Simulation summary

| formula | system | functional | remark | result |
|---|---|---|---|---|
| the reaction AlH2(CH2CHCH2)* → AlH2* + CH2CHCH2* on Al-terminated Ni2Al3(10-11) | - | RPBE//rev-vdW-DF2 | this method puts whole depositions too far uphill | reaction energy (each species adsorbed separately) -0.40 eV |
| the reaction Zr(CH3)(Cp)* → Zr(Cp)* + CH3* on Al-terminated D023-ZrAl3(110) | - | optB88-vdW//rev-vdW-DF2 | this method puts whole depositions too far uphill | reaction energy (each species adsorbed separately) -0.13 eV |
| OH-containing amorphous SiO2 (OH/Si molar ratio 1/6, cell composition Si36O75H6) | reaction Si-O + HBr → Si-Br + H-O of one molecule with one Si-O bond, mean of representative bonds, n = 3 | rev-vdW-DF2 on r²SCAN+rVV10 geometries | the same calculation in r2SCAN+rVV10 missed its lab check on reaction energies; the glass is a bond-switching model; at some sites the attacked bond doesn't fully break | reaction energy (from the free gas and the empty glass, negative if favourable) 1.15 eV |
| cyclo[CH2CH2CH2CH2CHCH]* → cyclo[CH2CH2CH2CHCHCH]* + H* step on C54-TiSi2(131) (Si/Ti termination, axes a < b < c) | - | rev-vdW-DF2 | not checked against measurements | reaction energy (each species adsorbed separately) 0.09 eV |